Computed values

## HgPbMg2Se4 (P3m1), 3 + 3 superlattice
HSE06@PBE results
remark: doubtful: the k-mesh, or the interpolation on it, may be too coarse
computed energy gap: 0.98 eV

## Ag2AuAs (Cmcm)
DFT-r2SCAN results
computed energy gap: 0.00 eV

## Bi2ScAlO6 (R3, no. 146), superlattice, 2/2 stacking
DFT-PBE results
remark: doubtful: it includes the strain energy of another functional's geometry
E_f: -2.17 eV/atom

## MnCdPI (P3m1, no. 156)
DFT-PBE results
net magnetization: 0.99 μB/atom

## ordered NiGe0.5Si0.5 (P2_1, no. 4)
DFT-PBEsol results
remark: doubtful: it includes the strain energy of another functional's geometry
E_f: -0.32 eV/atom

## AlInGaSb3 (P-4m2, no. 115), superlattice, 1/1 stacking
DFT-PBE results
E_f: -0.14 eV/atom

## HfCo2 (Fd-3m, no. 227)
vdW-DF2 results
electronic DOS in a window of about ±0.4 eV centered on the Fermi energy: 1.464 states/eV per atom

## HfZrW2N4 (P-6m2), 1 + 1 superlattice
MACE-MPA-0 (machine-learned potential) results
K_0: 224 GPa